Computed values

Task: estimate the PBEsol result for La$_4$PTe$_3$ (Pm$\bar{3}$m, #221) (remark: doubtful).
Answer: alloy formation enthalpy from the Fm$\bar{3}$m parent compounds LaTe and LaP 41.54 meV/atom